Q: What does r²SCAN+rVV10 give for CoNSe (space group C2/m, monoclinic)?
A: The cobalt 3d occupation number per atom is 7.7, the occupied Co 3d band center relative to the Fermi level is -2.55 eV, the nitrogen 2p occupation number per atom is 3.0, the occupied N 2p band center relative to the Fermi level is -7.14 eV, the selenium 4p occupation number per atom is 4.5 and the occupied Se 4p band center relative to the Fermi level is -3.94 eV.

Q: What does DFT-r2SCAN give for Ti3Ru2Ag (space group P4/mmm, tetragonal)?
A: The titanium 3d occupation number per atom is 2.8, the occupied Ti 3d band center relative to the Fermi level is -2.34 eV, the ruthenium 4d occupation number per atom is 7.4, the occupied Ru 4d band center relative to the Fermi level is -3.10 eV, the silver 4d occupation number per atom is 9.7 and the occupied Ag 4d band center relative to the Fermi level is -5.39 eV.

Q: What does DFT-r2SCAN give for Mg5Pt3 (space group C2/m, monoclinic)?
A: The platinum 5d occupation number per atom is 9.5 and the occupied Pt 5d band center relative to the Fermi level is -3.16 eV.

Q: What does DFT-r2SCAN give for La2ZnGa (space group P4/mmm, tetragonal)?
A: The gallium 4s occupation number per atom is 1.2, the occupied Ga 4s band center relative to the Fermi level is -5.79 eV, the gallium 4p occupation number per atom is 2.1 and the occupied Ga 4p band center relative to the Fermi level is -1.29 eV.